Calculated properties

crystal, case, functional, remark, ΔQ (+2/+1) [amu^½ Å], maximum displacement of any atom between the q = +2 and q = +1 geometries [Å]
beta-Ga2O3, "vacancy-Al pair (Va_O–Al_Ga), with the Ga site 6-coordinated by O (⟨d⟩ = 2.00 Å) and the O site 4-coordinated by Ga (⟨d⟩ = 2.01 Å), net spin moment 0 μ_B at q = +2, 1 μ_B at q = +1, q = +1 metastable", r²SCAN, one charge is never the lowest (negative U); it has rearranged away from the named sites; the pair isn't bound at some charges, 2.53, 0.14